DFT results

According to ωB97M-V//ωB97X-D3(BJ), the gas-phase dissociative ionization e⁻ + AlMe(Me-amd) → AlMe⁺ + Me-amd + 2 e⁻ (Me-amd: N,N'-dimethylacetamidinato) (remark: not checked against measurements) has a thermochemical threshold at 0 K of 10.93 eV. At the PBE0-D3(BJ)//ωB97X-D3(BJ) level, the O-loss channel forming Ta(NH2)⁻ in DEA to gaseous TaO(NH2) (remark: not checked against measurements) shows a thermochemical threshold at 0 K of 7.62 eV. At the B2GP-PLYP-D3(BJ)//ωB97X-D3(BJ) level, the gas-phase dissociative electron attachment e⁻ + WF5(OtBu) → WF5 + OtBu⁻ (remark: not checked against measurements) shows a thermochemical threshold at 0 K of 2.54 eV. At the ωB97M-V//ωB97X-D3(BJ) level, the gas-phase dissociative ionization e⁻ + MoCp2(NH2) → MoCp(NH2)⁺ + Cp + 2 e⁻ (remark: not checked against measurements) shows a thermochemical threshold at 0 K of 9.52 eV. According to ωB97M-V//ωB97X-D3(BJ), the gas-phase dissociative ionization e⁻ + AuCl(CNMe) → AuCl⁺ + CNMe + 2 e⁻ (CNMe: methyl isocyanide) (remark: not checked against measurements) has a thermochemical threshold at 0 K of 12.96 eV. At the PBE0-D3(BJ)//ωB97X-D3(BJ) level, the gas-phase dissociative ionization e⁻ + SiMe3(NEtMe) → SiMe2(NEtMe) + CH3⁺ + 2 e⁻ (remark: not checked against measurements) shows a thermochemical threshold at 0 K of 13.69 eV. According to B2GP-PLYP-D3(BJ)//ωB97X-D3(BJ), the dissociation of an isolated RuHCl2 molecule into RuCl2 and H⁻ upon capture of a free electron (remark: not checked against measurements) has a thermochemical threshold at 0 K of 1.72 eV. At the PBE0-D3(BJ)//ωB97X-D3(BJ) level, the gas-phase reaction e + LaH3 → LaH2 + H⁺ + 2e (remark: not checked against measurements) shows a thermochemical threshold at 0 K of 16.42 eV. According to B2GP-PLYP-D3(BJ)//ωB97X-D3(BJ), the gas-phase dissociative ionization e⁻ + Hf(NMe2)(OH) → Hf(NMe2)⁺ + OH + 2 e⁻ (remark: not checked against measurements) has a thermochemical threshold at 0 K of 11.49 eV. At the ωB97M-V//ωB97X-D3(BJ) level, the gas-phase dissociative ionization e⁻ + SnF2I → SnFI⁺ + F + 2 e⁻ (remark: not checked against measurements) shows a thermochemical threshold at 0 K of 12.08 eV. At the r2SCAN-D4//ωB97X-D3(BJ) level, the gas-phase dissociative electron attachment e⁻ + Zr(OiPr)2 → Zr(OiPr)⁻ + OiPr (remark: not checked against measurements; a ground state's spin is unsure) shows a thermochemical threshold at 0 K of 4.44 eV. At the ωB97M-V//ωB97X-D3(BJ) level, the gas-phase ion-pair formation e⁻ + GeH2Me → GeHMe⁺ + H⁻ + e⁻ (remark: not checked against measurements) shows a thermochemical threshold at 0 K of 9.89 eV. At the PBE0-D3(BJ)//ωB97X-D3(BJ) level, the gas-phase dissociative electron attachment e⁻ + Ru(dmbd)(CO)2 → Ru(dmbd)(CO)⁻ + CO (dmbd: 2,3-dimethylbutadiene) (remark: not checked against measurements) shows a thermochemical threshold at 0 K of 1.22 eV. At the B2GP-PLYP-D3(BJ)//ωB97X-D3(BJ) level, the gas-phase dissociative electron attachment e⁻ + TiF4(PMe3) → TiF3(PMe3) + F⁻ (remark: not checked against measurements) shows a thermochemical threshold at 0 K of 1.98 eV. According to B2GP-PLYP-D3(BJ)//ωB97X-D3(BJ), the gas-phase dissociative electron attachment e⁻ + GeCl3(NEtMe) → GeCl2(NEtMe)⁻ + Cl (remark: not checked against measurements) has a thermochemical threshold at 0 K of 0.79 eV. According to PBE0-D3(BJ)//ωB97X-D3(BJ), the gas-phase ion-pair dissociation e⁻ + FeS2 → FeS⁺ + S⁻ + e⁻ (remark: not checked against measurements; a ground state's spin is unsure) has a thermochemical threshold at 0 K of 8.89 eV.